compound & system & method & remark & impurity segregation energy at its preferred segregation site, relative to its preferred site in bulk molybdenum (negative if bound) [eV] \\
\hline
Sc solute at the Σ5 (310)[001] STGB in bcc Mo & segregant areal density 1.27 nm^-2 & r²SCAN & this method missed its lab check & -0.34 \\